Calculated properties

Within PET-MAD-S 1.6+D3(BJ) (machine-learned potential), InGa5Te6 (space group #8) is found to have an energy of formation of -0.44 eV per atom.